1. magnesium vanadium oxide (MgV5O10) [P1, triclinic]: r2SCAN+U and HSE06 optical permittivity ε_opt 5.52, ε_ion 12.0, index of refraction 2.35, birefringence δ 0.412, R (below Eg) 0.162, electronic polarisability 25.1 Å³ per formula unit
2. germanium monosulfide (GeS) [P4/nmm, tetragonal]: HSE06+SOC intrinsic a-axis conductivity per unit relaxation time (σa/τ) at T = 600 K 0.00033 ×10¹⁸ per Ω m s, intrinsic a-axis conductivity per unit relaxation time (σa/τ) at T = 900 K 0.027 ×10¹⁸ per Ω m s, σcc/τ at zero doping and T = 600 K 6.7e-05 ×10¹⁸ per Ω m s, σcc/τ at zero doping and T = 900 K 0.0084 ×10¹⁸ per Ω m s
3. Ba2Ca2Sb2O [I4/mmm, tetragonal], 300 K: r2SCAN+rVV10 lattice thermal conductivity along the a axis 4.2 W/m-K, lattice thermal conductivity κl in the b direction 4.2 W/m-K, lattice thermal conductivity along the c axis 1.7 W/m-K
4. AgBiOSe [P4/nmm]: HSE06 optical permittivity ε_opt 10.3, index of refraction 3.21, birefringence δ 0.160, R (below Eg) 0.275, electronic polarisability 13.8 Å³ per formula unit